Calculated properties

CsCl-type TmCd (Pm-3m) by r2SCAN => permittivity at 633 nm (ε1) -0.81, permittivity at 633 nm (ε2) 17
tetragonal TbFeSi (P4/nmm) by r2SCAN => permittivity at 633 nm (ε1) 0.34, permittivity at 633 nm (ε2) 15